Computed values

At the DFT (r2SCAN) level, MgTaCoAu (No. 99) shows a ΔHf of -0.12 eV atom⁻¹.
At the PET-OMat-S (machine-learned potential) level, ZrCo₆P₄ (No. 187) (ε_biax = +2.4% in the (101̄0) plane, all other strains zero) shows a strain-induced change in total energy of 18.68 meV/atom and an average of the two in-plane principal stresses (tension taken as positive) of 10.21 GPa.
According to r²SCAN0, Sc2V2AsP3O16 (Cm) (spins alternating (001) planes) has a magnetic moment of 0.00 μB per atom.
According to DFT (r2SCAN), VMnAl₂ (No. 123) (ε_biax = +3% in the (001) plane, all other strains zero) has a density of states within about 0.2 eV of the Fermi energy of 0.592 states/eV per atom, a spin polarization near the Fermi level of -31.50 % and a largest on-site spin moment of 3.385 μ_B.